Simulation summary

crystal	method	remark	VBO (film relative to the substrate) [eV]	CBO (film relative to the substrate) [eV]
TmOI (001) (P4/nmm) deposited on GaAs (110) (F-43m)	r²SCAN+rVV10 with HSE06 band edges	4f levels left out	-1.54	1.16
ZnSe (110) (F-43m) deposited on LaScO3 (100) (Pnma)	r²SCAN+rVV10 with HSE06 band edges	-	2.14	-1.36
Fm-3m Cs2PtCl6(111) on P63/mmc InSe(0001)	r²SCAN+rVV10 with HSE06 band edges	-	-1.84	0.196
Mg2Si (111) (Fm-3m) deposited on WSe2 (0001) (P6_3/mmc)	r²SCAN+rVV10 with HSE06 band edges	-	1.04	0.166